Crystal & Symmetry & Case & observed & Functional & Remark & Result \\
\hline
TiTa & Cmmm & (010) surface, 13.9 Å film & - & PBE & - & specific surface energy 2.1 J/m^2 \\
HfO$_{4}$Zr & #88 & Cu$_\text{Zr}$ defect, 1 in 4 & - & r2SCAN & - & unit cell dimension a 5.048 Å; lattice parameter c 10.38 Å; average distance from the impurity site to the 4 nearest atoms 1.947 Å; atomic volume change ΔΩ/Ω$_{0}$ -1.044 % \\
β-Cl$_{4}$Th(110) & - & 17.9 Å film & - & r2SCAN & - & valence band maximum below the vacuum level 8.5 eV \\
BiNaSe$_{2}$(001) & #227 & 6.0 Å film & - & PBE & - & average nearest-neighbour interatomic distance 2.811 Å; slab thickness between the outermost nuclei 3.296 Å; minimum nearest-neighbour distance 2.713 Å \\
Ba$_{2}$O$_{6}$SnZr & #225 & neutral Vac$_\text{Sn}$ defect, 40-atom cell & - & PBE & doubtful: the moment doesn't fit the electron count, so bands are partly filled on this k-mesh & total magnetization of the cell 3.333 μ_B; largest single-site spin moment (m$_{max}$) 0.423 μ_B \\
CoSe & #164 & Sb$_\text{Co}$ defect, 1 in 18 & - & MACE-MPA-0 (machine-learned potential) & - & substitutional energy 2.0 eV \\
Mg$_{4}$Se$_{3}$Te & #215 & - & - & PBE & - & K$_{0}$ 42 GPa \\
Cd$_{3}$SeTe$_{2}$ & #156 & neutral Vac$_\text{Cd}$ defect (next to 1 Se and 3 Te), 24-atom cell & - & PBE & - & average outward movement of the atoms coordinating the defect site -0.212 Å; maximum host-atom displacement Δr$_{max}$ 0.213 Å \\
tialite (Al$_{2}$O$_{5}$Ti) & - & - & formation enthalpy = -629.9 kcal/mol (298 K) & LDA & - & ΔH$_{f}$ -3.4 eV/atom \\
C$_{4}$Si$_{3}$Sn & #156 & - & - & PBE & - & calculated E$_{g}$ (direct) 2.677 eV \\
YIn3N4 & Pm-3m & - & - & PW91 & - & density of states within about 0.4 eV of the Fermi energy 0.042 states/eV per atom \\
AlO$_{3}$Sc & #161 & - & - & PBE & - & calculated E$_{gap}$ 4.7 eV \\
Cd4TeS3 & P-43m & - & - & PET-OMat-S (machine-learned potential) & - & cell volume per atom 29 A^3/atom \\
MoSi2-type CuHf$_{2}$ & #139 & Zr$_\text{Hf}$ defect, 1 in 18 & - & PBE & - & unit cell dimension a 3.187 Å; lattice parameter c 11.20 Å; average distance from the impurity site to the 12 nearest atoms 3.051 Å; atomic volume change ΔΩ/Ω$_{0}$ 0.150 % \\
GaO$_{7}$ScSi$_{2}$ & #5 & - & - & WC & - & calculated E$_{gap}$ 4.2 eV \\
CGe$_{2}$Si & #31 & - & - & r²SCAN+SOC & - & density of states within about 0.2 eV of the Fermi energy 0.215 states/eV per atom \\